Crystal  Case  Functional  Remark  Defect-induced ΔEB(Si 2p) (initial state, averaged over 2 atoms 3.7 Å from the defect center) [eV]  Defect-induced ΔEB(Si 2p) (initial state, averaged over 3 atoms 3.8 Å from the defect center) [eV]  Defect-induced initial-state Ge 2p core-level shift for one atom 3.8 Å from the defect center [eV]  Defect-induced initial-state Si 2p core-level shift for one atom 3.9 Å from the defect center [eV]  Defect-induced ΔEB(Ge 2p) (initial state, averaged over 2 atoms 3.9 Å from the defect center) [eV]  Defect-induced initial-state Ge 2p core-level shift for one atom 4.0 Å from the defect center [eV]
pseudomorphic Si0.5Ge0.5/Si(001)  Ge vacancy (charge -1; spin moment 1 μB; 7.8 Å into the Si0.5Ge0.5 from the interface; nearest its centre are Si at 1.9 Å, Si at 2.0 Å and Ge at 2.0 Å) in a stack  PBEsol on HSE06 geometries  atoms' shifts narrowly missed their lab check; one small model of the interface  -0.14  -0.22  -0.23  -0.34  -0.34  -0.33